Simulation summary

tetragonal ScMg3 intermetallic (#123) was studied in r²SCAN, where its C_abs/V of a small sphere in water (400–700 nm) equals 19 μm²/μm³ and its C_abs/V of a small sphere in water (700–1350 nm) equals 5.5 μm²/μm³.
monoclinic Sc4AsTeSe2 (#10) was studied in r²SCAN, where its C_abs/V of a small sphere in water (400–700 nm) equals 16 μm²/μm³ and its C_abs/V of a small sphere in water (700–1350 nm) equals 16 μm²/μm³.
tetragonal lanthanum palladium aluminum silicide (La2Pd3Al4Si) (#115) was studied in r²SCAN, where its C_abs/V of a small sphere in water (400–700 nm) equals 21 μm²/μm³ and its C_abs/V of a small sphere in water (700–1350 nm) equals 6.1 μm²/μm³.
Ca3Rh4Al12 (P63/mmc) was studied in r²SCAN, where its C_abs/V of a small sphere in water (400–700 nm) equals 11 μm²/μm³ and its C_abs/V of a small sphere in water (700–1350 nm) equals 6.2 μm²/μm³.